{"compound": "Ag migration along the hcp Ru (11-21)[1-100] symmetric tilt GB", "method": "DFT-PBEsol", "remark": "the same calculation in r2SCAN missed its lab check", "activation energy including any defect formation (along [1-100]) [eV]": 3.45, "activation energy including any defect formation (along [11-2-6]) [eV]": 3.45, "activation energy in the easiest direction minus the bulk's [eV]": -1.66, "activation energy in the easiest direction minus the bulk's, plus the segregation energy [eV]": -2.13}
{"compound": "non-crystalline Ga-Zn oxide of metal composition Ga:Zn = 5:1", "system": "Ga atom (bonded to 4 O; 3.57 Å from the defect) at interstitial H (charge -1; as H on metal; nearest metals Ga at 1.7 Å, Ga at 1.8 Å, Ga at 2.8 Å, Ga at 3.0 Å and Ga at 3.6 Å)", "method": "LAK on r2SCAN geometries", "remark": "such values missed their lab check; a learned potential made the glass; usually not the lowest form at this charge; includes a lasting rearrangement of the glass", "quadrupole coupling C_Q of ⁷¹Ga [MHz]": -19.6}
{"compound": "MoO2Br2 adsorbed on Si-terminated Mo5Si3(110)", "method": "r2SCAN+rVV10//rev-vdW-DF2", "remark": "the same calculation in rev-vdW-DF2 missed its lab check on binding energies", "harmonic free energy of adsorption at 10 Pa (200 °C) [eV]": -1.81, "harmonic free energy of adsorption at 10 Pa (300 °C) [eV]": -1.50, "harmonic free energy of adsorption at 10 Pa (400 °C) [eV]": -1.20}
{"compound": "CuAu-I ordered In0.5Ga0.5As", "space_group": "P-4m2, #115", "system": "Ag_Ga, net spin moment: 1 μB for charge -1, 0 μB for charge -2", "method": "DD-r2SCAN + one-dimensional multiphonon theory with HSE06 coupling", "remark": "from an extrapolated curve; other routes probably dominate; depends on where the coupling is taken; such values missed their lab check badly, and real capture can be far faster", "direct multiphonon capture cross-section at 300 K (hole capture at charge -2) [cm²]": 2.5e-22}